DFT results

Within r2SCAN+rVV10, magnesium and niobium co-doped HfO2, monoclinic P21/c polymorph, 6.25% and 12.5% of cation sites respectively (fully relaxed, single Hf26Nb4Mg2O64 SQS) is found to have an average Bader charge of Nb of 2.87 e, an average Bader charge of Hf of 2.72 e, an average Bader charge of Mg of 1.78 e and an average Bader charge of O of -1.34 e. Mg/Nb-codoped Hf0.5Zr0.5O2 in the antipolar Pbca phase, 6.25 cation% Mg and 12.5 cation% Nb (fully relaxed, single Hf13Zr13Nb4Mg2O64 SQS) was studied in r2SCAN+rVV10, where its average Bader charge of Nb equals 2.87 e, its average Bader charge of Hf equals 2.73 e, its average Bader charge of Zr equals 2.69 e, its average Bader charge of Mg equals 1.78 e and its average Bader charge of O equals -1.33 e.